Simulation summary

- amorphous InGaZnO4 with 6.9 OH per nm², surface O atom (bonded to Ga and In, and to Zn of the adsorbate; 0.4 Å below the adsorbate-free surface's top heavy atom) beside the adsorbed product of the step O-H* + ZnEt2 → O-ZnEt* + C2H6, coverage 0.86 per nm²: r2SCAN+rVV10 (remark: one small patch, and a learned potential made the glass; the surface is metastable, as it has a lower form; the product may have lower forms) internuclear distance of the oxygen-gallium bond 1.89 Å, internuclear distance of the oxygen-indium bond 2.07 Å, d(O–Zn_ads) 1.87 Å